Simulation summary

SrAuAl in P213; PBEsol + spin-orbit coupling; plasma energy: 2.2 eV; root mean square Fermi speed: 0.44 ×10⁶ m/s; states of both spins at Fermi level: 0.26 per eV per atom; electron phonon coupling lambda: 0.21; transport electron phonon coupling: 0.21; phonon energy below which half of the transport coupling lies: 9.4 meV
Al1 O8 S2 Tl1 in P-3m1; r2SCAN meta-GGA; nearest neighbours (S–O): 1.45 Å; nearest neighbours (Al–O): 1.87 Å; nearest neighbours (Tl–O): 3.03 Å